Computed values

formula; symmetry; system; theory; remark; result
wurtzite GaN; P63mc, no. 186; Ru-on-Ga substitution (RuGa), charge +2, spin 1/2, about Cs symmetry, nucleus: Ru with 4 N at 1.88 to 1.93 Å, part of the defect and with the most spin; DD-PBE0 on HSE06 geometries; not checked against measurements; e²Qq/h for ¹⁰¹Ru 169 MHz
PtAl2; Fm-3m, no. 225; cubic fluorite phase, [211] tensile loading, zero lateral and shear stresses; r2SCAN meta-GGA; past the first instability in r2SCAN; "shortest Al–Al bond length at peak stress among bonds present in the unstrained crystal 2.83 Å; longest Al–Al bond length at peak stress (bonds as defined in the unstrained crystal) 3.33 Å; min. Pt-Al distance at max. stress (neighbors defined at zero strain) 2.54 Å; max. Pt-Al interatomic distance at max. stress (zero-strain neighbor list) 2.63 Å"
a-InGaZnO (In:Ga:Zn = 2:3:1); -; "In atom (bonded to 7 O; to 6 O without the defect; 2.68 Å from the defect) at interstitial H (charge +1; as a hydroxyl; nearest metals Zn at 2.5 Å, In at 2.7 Å, Zn at 2.7 Å, In at 2.8 Å and Ga at 3.1 Å)"; HSE06 on r2SCAN geometries; "such values missed their lab check, which had only other elements; a learned potential made the glass; includes a lasting rearrangement of the glass"; quadrupole coupling constant C_Q of ¹¹⁵In 63 MHz
gaseous GeMe(NMe2); -; name: (dimethylamido)(methyl)germanium; binary-encounter-Bethe (BEB) theory on Hartree-Fock orbitals with an ωB97M-V threshold; this method missed its lab check; total electron-impact ionization cross section at the peak 14.5 Å²
the gas-phase ligand exchange SnCl4 + Ga(CH3)3 → Sn(CH3)Cl3 + Ga(CH3)2Cl; -; -; ωB97M-V//ωB97X-D3(BJ); -; "Eckart tunnelling factor κ at 100 °C for the highest TS 1; Eckart tunnelling factor κ at 200 °C for the highest TS 1; Eckart tunnelling factor κ at 300 °C for the highest TS 1; Eckart tunnelling factor κ at 400 °C for the highest TS 1"
O vacancy close to the interface between SiO2 and 4H-SiC(1-100); -; 0.4 Å into the amorphous SiO2 from interface 1, at a site bonded to 2 Si, Fermi level at the VBM of 4H-SiC, against O2 molecules; HISS; "one site in one model; not checked against measurements"; "formation energy for a defect charge of +2 4.31 eV; formation energy for a defect charge of +1 5.29 eV; formation energy for a defect charge of 0 5.71 eV"
In2O3(111) (bixbyite, clean surface); -; "C atom (bonded to 3 H and N; C-N 1.46 Å; one of 5 alike) of intact adsorbed HfCp(NMe2)3, adsorbate coverage of 0.56 per nm²"; r2SCAN ΔSCF on r2SCAN+rVV10 geometries; "its lab check passed, but had no case like this; at best metastable, as a reacted form is lower"; E_B(C 1s) (adsorbate-free surface E_vac = 0, calibrated to one experimental line) 291.07 eV
diamond (C); -; Si-vacancy complex (SiC–VC), charge -1, spin 1/2, about C2h symmetry, nucleus: C with 4 C at 1.54 to 1.56 Å, 1.54 Å from the atom with the most spin, mean of 4 alike; r2SCAN on HSE06 geometries; in a test radical the isotropic part was over 25% off the all-electron value; "A_iso(¹³C) -5.90 MHz; dipolar ¹³C hyperfine coupling constant T (A∥ = a_iso + 2T) 0.59 MHz"
MoC; P-6m2, no. 187; vacancy-mediated migration of Be, C-site substitutional–vacancy pair, vacancy also on the C site; RPBE on r2SCAN geometries; the same calculation in r2SCAN missed its lab check; diffusion activation energy at constant vacancy concentration 1.83 eV
gaseous BMeF2; -; name: difluoro(methyl)borane; binary-encounter-Bethe (BEB) theory on Hartree-Fock orbitals with an ωB97M-V threshold; this method missed its lab check; total electron-impact ionization cross section at the peak 5.98 Å²
attack of aqueous F⁻, accompanied by NH4⁺, that breaks the Si–Si bond of the Si cluster model SiH2(OH)-SiH3; -; with 3 extra waters treated explicitly, 1 mol L⁻¹ preassembled etchant, via an associative path other than the lowest path identified; ωB97M-V/C-PCM//B3LYP-D4; this method missed its lab check; overall free-energy barrier ΔG‡ (25 °C, largest climb from the reactants or any earlier minimum) 57.1 kJ/mol
V_O in a-SnO2; -; averaged over 15 O sites, each coordinated by 3 Sn; HSE06 hybrid DFT; "a learned potential made the glass; not checked against measurements"; lowest single-step vacancy migration energy, charge state +2 0.77 eV
α-cristobalite SiO2(101) slab bearing 4.9 single silanols (≡Si-OH) per square nanometer of surface; -; gain peak (mostly the Si-O stretch of O bonded to Hf and Si) in the infrared difference spectrum (after less before, reacting groups only, field normal to the surface, 20 cm-1 line width) of the step O-HfCl3* + H → O-HfCl2* + HCl (earlier: HfCl4 binds at O-H and loses Cl as HCl), slab model with a cell area of 1.6 nm²; r2SCAN+rVV10; "such values missed their lab check in r2SCAN+rVV10; the product may have lower forms"; harmonic vibrational frequency 1044 cm^-1
outward hopping of atomic B at the Cu(100) facet; -; 1.7 B atoms/nm², from the most stable subsurface site within 2.15 Å of the surface to the most stable surface site; r2SCAN+rVV10 on rescaled rev-vdW-DF2 geometries; "not checked against measurements; a host atom moved far off its site; metastable, as a structure with a displaced host atom lies lower"; overall barrier height excluding zero-point energy 0.16 eV
Al(C2H5)3 + CH3CH2OH → Al(CH3CH2O)(C2H5)2 + C2H6 protolysis transition state in the gas phase; -; along the singlet reaction coordinate; ωB97X-D3(BJ); -; "forming H–C bond length 1.51 Å; Mayer bond order (MBO) of the H–C bond being formed 0.33"
Ca at the Σ7 (321)[-111] symmetric tilt grain boundary in bcc Mo; -; solute on the Mo site 2.0 Å away from the interface plane, boundary area of 0.93 nm² per solute atom; r2SCAN meta-GGA; this method missed its lab check; ΔE_seg (bulk Mo substitutional reference, negative = exothermic segregation) -0.38 eV
silver at the coincidence-lattice interface of copper (111) with the oxygen-terminated (0001) face of α-phase Al2O3; -; 1 solute per 0.72 nm², 13:4 surface unit cell match, twist angle 13.9°, Al2O3 strain -4.2% and -4.2%; RPBE; "not checked against measurements; an idealized interface, with no sites tried inside the Al2O3; the host has moments that may be an artifact"; segregation energy at the most stable site, relative to a substitutional site in bulk Cu (negative = favorable segregation) -0.15 eV
amorphous In-Zn-O with In:Zn = 1:2; -; "O atom (neighbours Zn at 1.96 Å (which has 4 O), Zn at 1.99 Å (4 O), Zn at 1.99 Å (5 O), In at 2.19 Å (4 O); 2.51 Å from the defect) at an O vacancy with one H 2.9 Å away (charge -1; as H on metal; the missing O was bonded to 1 In and 3 Zn; the metals nearest to the vacant site are Zn at 1.5 Å, Zn at 1.6 Å, Zn at 1.9 Å, In at 2.7 Å and In at 2.9 Å)"; LAK on r2SCAN geometries; "such values missed their lab check; a learned potential made the glass; metals trap two of the electrons, and in HSE06 such forms are almost never as stable as charge +1"; "NQCC C_Q for ¹⁷O -2.38 MHz; η (EFG) 0.51"
monoclinic ZrO2; P21/c, no. 14; Pb-on-Zr substitution (PbZr), charge -1, spin 1/2, about C1 symmetry, nucleus: O with 2 Zr at 2.00 to 2.10 Å and 1 Pb at 2.19 Å, 2.19 Å from the atom with the most spin; HSE06 hybrid DFT; this charge is never the stable one; "¹⁷O isotropic hyperfine coupling constant -62.9 MHz; uniaxial hyperfine constant b of the oxygen-17 nucleus (A∥ = a + 2b) -15.0 MHz; ¹⁷O NQCC -2.81 MHz; quadrupole asymmetry parameter 0.38; spin density integrated over the atom's Voronoi cell 0.093 electrons; atomic s spin population ρ_s (PAW sphere) 0.008 electrons"
MgZnO2 (Pmc21) with Si on 12.5% of the Zn sites (2.6×10²¹ cm⁻³); -; ordered alloy, periodic array of neutral dopants, at the undoped r2SCAN lattice, site symmetry m, no spin-orbit coupling; TASK on r2SCAN geometries; "not checked against measurements; the host is distorted throughout the cell; one dopant per cell can't show mixed charge states"; ratio of free-carrier concentration in the host bands to dopant concentration 0.00
NbAl3; I4/mmm, no. 139; He_i migration; r2SCAN+rVV10 on rescaled r2SCAN geometries; "not checked against measurements; one hop wasn't confirmed by a DFT saddle, so a barrier may be higher"; "migration energy for three-dimensional diffusion excluding zero-point energy 1.33 eV; migration energy E_m for three-dimensional diffusion including r2SCAN ZPE 1.32 eV"
nitrogen substituting for oxygen near the interface of amorphous Al2O3 on amorphous InGa3Zn2O8; -; at a depth of 5.2 Å in amorphous Al2O3 from interface 1, 4-fold coordinated by Al; HSE06 hybrid DFT; "one site in one model; a metastable level; includes a wider rearrangement of the stack; not converged with the cell's size; this method missed its lab check; includes rebonding"; "vertical defect level above the valence band edge of amorphous InGa3Zn2O8, charge state +2 to +1 3.65 eV; Franck-Condon relaxation energy in charge state +1 after the vertical transition from +2 1.98 eV; offset ΔQ of the potential energy minima in the configuration coordinate diagram, +2/+1 11.0 amu^½ Å"
α-Al2O3; -; complex formed by a C-on-Al substitution and a Cl-on-O substitution (CAl–ClO), ground-state structure at each charge state q; r2SCAN meta-GGA; not checked against measurements; "relaxation volume ΔV_rel of the 0 charge state 12.1 Å^3; biaxial strain coefficient of the formation energy, (001) plane, tensile strain positive, charge state q = 0 -320 meV/%; strain derivative of the defect formation energy for uniaxial stress along [100] (tensile strain positive), charge state 0, minimum over defect orientations -158 meV/%; strain sensitivity of the defect formation energy under [100] uniaxial tensile stress, signed maximum over orientations (q = 0) -71 meV/%"
the aqueous cleavage of the Zr-O bond of Zr(OH)3-OZr(OH)3 (a cluster model of ZrO2) by OH⁻; -; 2 further explicit waters, etchant at 1 mol/L, hydrolysis; r2SCAN-D4/SMD//B3LYP-D4; "this method missed its lab check; the metal has fewer neighbors than in many solids, so may react far more easily than its film; the metal may hold too few waters; ωB97M-V's barriers on metals are below measured ones; forms with a further bridge, which can be much lower, were left out"; "overall free-energy barrier ΔG‡ (25 °C, largest climb from the reactants or any earlier minimum) 41.9 kJ/mol; log₁₀(k_TST/s⁻¹) per bond (25 °C, [etchant] = 1 M) 5.4"